First-principles data

Compound	Space group	System	Method	Remark	Result
rhombohedral GaBP2	R3m, No. 160	biaxially strained by +1% in the (0001) plane	r2SCAN50	-	calculated direct band gap 4.293 eV
Rb2KInI2Br2	P2/m	-	LDA	doubtful	hole conductivity effective mass (directional harmonic mean) 1.322 mₑ
trigonal CaZn2As2	P-3m1, No. 164	biaxially strained by -3% in the (0001) plane	WC	doubtful	CBM effective mass 0.30 mₑ
rhombohedral BaSrTe2	R-3m, No. 166	-	GGA-PBEsol	-	total-energy difference E − E_P4/mmm -17.29 meV per atom